Calculated properties

L12 AuPd3 (Pm-3m) / r²SCAN (remark: without LO-TO splitting) / highest-frequency Γ mode without LO–TO splitting 199 cm-1